compound, system, theory, remark, thermodynamic charge-state transition energy (+5/+4) measured from the valence band top of amorphous InGaZnO4 [eV]
C on O's site with added H near the interface of amorphous SiO2 on amorphous InGaZnO4, 1.7 Å into the amorphous InGaZnO4 from interface 1, TASK, one site in one model; one charge is only metastable; the passivant doesn't stay bonded at the defect; includes a wider rearrangement of the stack; an unsure charge correction; the same calculation in HSE06 missed its lab check, 3.29